{"formula": "Ca2MgMnSe4", "sg": "P2/m, no. 10", "xc": "r2SCAN", "mean atomic volume [A^3/atom]": 23.1}
{"formula": "Sc4Pd3Pt2", "sg": "C2/m", "xc": "r2SCAN", "mean atomic volume [A^3/atom]": 17.3}
{"formula": "Sr3PtZn", "sg": "P21/m", "xc": "r2SCAN", "mean atomic volume [A^3/atom]": 34.2}
{"formula": "CsNaZnBr4", "sg": "P21/m", "xc": "r2SCAN+rVV10", "mean atomic volume [A^3/atom]": 32.4}
{"formula": "V4MnRu", "sg": "Cmmm, no. 65", "xc": "r2SCAN", "mean atomic volume [A^3/atom]": 13.0}
{"formula": "MnPt2Se6", "sg": "C2/m, no. 12", "xc": "r2SCAN+rVV10", "mean atomic volume [A^3/atom]": 22.4}
{"formula": "Fr2HgI4", "sg": "P21/m, no. 11", "xc": "r2SCAN+rVV10", "mean atomic volume [A^3/atom]": 48.5}
{"formula": "GdPtGe", "sg": "Pnma, no. 62", "xc": "r2SCAN", "mean atomic volume [A^3/atom]": 19.8}
{"formula": "RbCu2AuS2", "sg": "C2/m", "xc": "r2SCAN+rVV10", "mean atomic volume [A^3/atom]": 24.5}
{"formula": "CsHfSe2F", "sg": "P21/m, no. 11", "xc": "r2SCAN+rVV10", "mean atomic volume [A^3/atom]": 27.9}
{"formula": "Tm3B5O12", "sg": "Pmna, no. 53", "xc": "r2SCAN", "mean atomic volume [A^3/atom]": 9.0}
{"formula": "V3AsO9", "sg": "Cc", "xc": "r2SCAN", "mean atomic volume [A^3/atom]": 18.1}